crystal	space group	method	heat of formation [eV atom⁻¹]
Ag$_4$Zn$_3$	P6/mmm	r2SCAN meta-GGA	0.0
ordered Mg$_{0.5}$Cd$_{0.5}$S	P$\bar{4}$m2	r2SCAN meta-GGA	-1.2
Sc4Mg5Ag2	P2/m	r2SCAN meta-GGA	-0.1
ordered La$_2$Sn$_{0.5}$Ge$_{0.5}$Te	P2/m	r²SCAN+rVV10	-1.4
Ti$_6$VTe$_2$	P$\bar{6}$2m	r2SCAN meta-GGA	-0.3
La$_4$Mg$_3$	I4/mmm	r2SCAN meta-GGA	0.0
Ba$_2$AlSbAs	P2$_1$/m	r²SCAN+rVV10	-1.0
PbCdSn$_2$Br$_8$	P2/m	r²SCAN+rVV10	-0.9
Na$_2$ThSnSe$_4$	P2/m	r²SCAN+rVV10	-1.4
Ti2VZn2	C2/m	r2SCAN meta-GGA	-0.1
TiV5W6	Immm	r2SCAN meta-GGA	0.0
RbFeRu$_2$O$_8$	C2/m	r²SCAN+U	-1.3